DFT results

With DFT (r2SCAN), we obtain for ScNiP (space group Pnma) a net magnetic moment of 0.0 μB/atom. With DFT (r2SCAN), we obtain for Tl2BaSe2 (space group P-3m1) a net magnetic moment of 0.0 μB/atom. With DFT (r2SCAN), we obtain for BaSi3 (space group I4/mmm) a net magnetic moment of 0.0 μB/atom. With DFT (r2SCAN), we obtain for CaBeF4 (space group P21/c) a net magnetic moment of 0.0 μB/atom. Calculations on BeBO2F (space group Cc) with DFT-PBE yield a net magnetic moment of 0.0 μB/atom. With r2SCAN+rVV10, we obtain for orthorhombic SnICl (space group No. 62) a net magnetic moment of 0.0 μB/atom. With DFT (r2SCAN), we obtain for monoclinic Ba2PbSe4 (space group No. 11) a net magnetic moment of 0.0 μB/atom. With DFT-PBE, we obtain for trigonal ThUHg6 (space group No. 164) a net magnetic moment of 0.0 μB/atom.